Computed values

HSE06 hybrid DFT run on near-interface oxygen vacancy at SiO2/4H-SiC(11-20), within a-SiO2, 4.7 Å beyond interface 2, first shell of 2 Si (remark: one site in one model; a metastable level; not converged with the cell's size; this method missed its lab check) finished: +2/+1 CTL referenced to the 4H-SiC VBM = 1.79 eV, +2/+1 defect level measured down from the conduction-band bottom of 4H-SiC = 1.35 eV, trap energy ET − EV for the +2/+1 transition, with respect to the a-SiO2 valence band = 4.00 eV, depth of the (+2/+1) defect level below the conduction band edge of amorphous SiO2 = 3.48 eV